First-principles data

MACE-MPA-0 (machine-learned potential) gives tetragonal Zr4Al [I4/m] (remark: without LO-TO splitting) a highest optical phonon frequency at Γ of 177 cm⁻¹.

r²SCAN predicts that Li substituting for Ge (Li_Ge) (site 2 of 2) in rhombohedral Ge2ZrTiO6 [R3m] (substituted fraction x = 1/6) has a substitution energy of -0.58 eV.

GGA-PBEsol gives trigonal Nb2W2Mo3C7 [P3m1] a bulk modulus of 354 GPa.

GGA-PBEsol gives a (001)-oriented surface of monoclinic LaBrI2 [P21/m] (film thickness 15.0 Å) an E_surf of 0.08 J/m^2.

r²SCAN gives hexagonal PtZn2Al [P63/mmc] a cell length a of 4.220 Å and a c-axis length of 8.012 Å.

HSEsol predicts that a (001)-oriented surface of orthorhombic HfCoSi2 [Cmcm] (film thickness 3.9 Å) (remark: doubtful) has a N(E) within ~0.2 eV of E_F of 0.522 states/eV per atom.

DFT-LDA gives orthorhombic Ti2Ni3 [Cmcm] (remark: doubtful: it includes the strain energy of another functional's geometry) a ΔH_f of -0.44 eV atom⁻¹.

GGA-PBEsol predicts that a (001)-oriented surface of monoclinic PdGeBi [C2/m] (film thickness 15.0 Å) has a N(E) within ~0.2 eV of E_F of 0.426 states/eV per atom.

optB88-vdW predicts that a (001)-oriented surface of orthorhombic CaPdAs2 [Cmcm] (film thickness 6.9 Å) has a N(E) within ~0.2 eV of E_F of 0.528 states/eV per atom.

HSE predicts that a neutral Pt vacancy (V_Pt) (site 2 of 4) in tetragonal Hf2Pt9Bi [P4/mmm] (supercell of 24 atoms) has a N(E) within ~0.4 eV of E_F of 0.299 states/eV per atom.

HSE06+D3 gives Zr2SSe3 [Pmn21] a cell length a of 3.746 Å, a unit cell dimension b of 6.486 Å, a c-axis length of 12.70 Å, a ρ of 4.859 g/cc, an average nearest-neighbor distance ⟨d_NN⟩ of 2.618 Å and an average spacing between adjacent layers of 6.351 Å.

GGA-PBEsol predicts that Ge substituting for Mo (Ge_Mo) in A15 Mo3Sn (substituted fraction x = 1/24) has a N(E) within ~0.4 eV of E_F of 0.594 states/eV per atom.

r2SCAN50 gives orthorhombic K2Au2ZrS4 [C222] a calculated band gap of 4.39 eV.

HISS predicts that the neutral Br self-interstitial (Br_i) in monoclinic RbVOBr4 [C2] (supercell of 28 atoms) has a calculated E_LUMO − E_HOMO of 2.062 eV and a net spin magnetic moment per cell of 1 μ_B.

SG4 gives the (0001) surface of Ca2RuZn6 [P-3m1] (5.8 Å film) a work function φ of 3.76 eV.

MS-PBEl gives Ag substituting for Rh in Hf2RuRh [Fm-3m] (1 in 8) a N(E) within ~0.4 eV of E_F of 0.697 states/eV per atom.

r2SCAN+SOC predicts that a neutral vanadium vacancy (Vac_V) in rhombohedral Hf2Nb2VC5 [R-3m] (40-atom simulation cell, with respect to the elemental phases) (remark: doubtful: it includes the strain energy of another functional's geometry) has a formation energy of 4.88 eV.

r²SCAN gives tetragonal YTi2Ru3 [P4/mmm] a N(E) within ~0.2 eV of E_F of 0.345 states/eV per atom.

r²SCAN gives a neutral P-on-As antisite (site 2 of 3) in Ga8P3As5 [P2] (32-atom cell) an average outward movement of the atoms coordinating the defect site of -0.063 Å and a maximum host-atom displacement Δr_max of 0.066 Å.

optB88-vdW gives neutral He in an interstitial position (He_i) in trigonal KAgHfF6 [P312] (27-atom simulation cell, with respect to the elemental phases) (remark: doubtful: it includes the strain energy of another functional's geometry) a formation energy of 0.02 eV.

TM gives Si substituting for Al (Si_Al) (site 6 of 6) in trigonal CoCu3Al6 [P3m1] (substituted fraction x = 1/18) a N(E) within ~0.4 eV of E_F of 0.238 states/eV per atom.

r2SCAN+SOC gives monoclinic Sc9Hf6AsN11 [Cm] a N(E) within ~0.4 eV of E_F of 0.325 states/eV per atom.

optB86b-vdW gives a neutral Mg-on-Rh antisite defect (Mg_Rh) (14-fold site) in rhombohedral MgZr3Rh4 [R-3m] (supercell of 32 atoms) a N(E) within ~0.4 eV of E_F of 0.745 states/eV per atom.

AM05 gives a (110) surface slab of MnAu2Zn (roughly 9 Å in thickness, outermost Au sites occupied by Ag) a work function φ of 4.27 eV.